Calculated properties

| compound | symmetry | observed | functional | result |
|---|---|---|---|---|
| Pr3Nb2N6 | I4/mmm | - | DFT-r2SCAN | calculated density 7.01 g/cm³; signed distance to the hull of all other phases (positive above) -143 meV per atom; total density of states (TDOS) at EF 0.14 per eV per atom |
| KAuF4 | C2/m | KAuF4 (KBrF4 type, I4/mcm): density 5.07 g/cm³ (powder, X-ray density) | DFT-r2SCAN | calculated density 4.88 g/cm³; cohesive energy of the solid 3.25 eV/atom |